## Co3LiNi4Si14(112) in C2/m, no. 12, non-spin-polarized
r2SCAN results
specific surface energy: 1.23 J/m²

## AgI in F-43m
DD-r2SCANH with spin-orbit coupling results
difference between the lowest direct and fundamental band gaps (E_dir − Eg) in DD-r2SCANH: 0.00 eV

## LiGaO2 in P41212
r2SCAN results
bulk elastic modulus: 93 GPa

## GaHfNbO6 in P2_1/c, no. 14
HSE06 results
theoretical smallest direct band-gap energy Eg,dir: 5.28 eV
mass density: 7.39 g/cm³
decomposition energy (negative if stable): 38 meV per atom

## CrAlGe in Fdd2, (113) surface
r2SCAN results
specific surface energy: 1.13 J/m²

## Bi4Nd4O6Sr2TeY2 in I4/mmm, no. 139
r2SCAN results
mass density: 7.15 g/cm³

## La3BiO in Pm-3m
r2SCAN+rVV10 results
mean atomic volume: 25.7 Å^3/atom

## La2SnO5 in Pnma, (210) surface
r2SCAN results
specific surface energy: 0.77 J/m²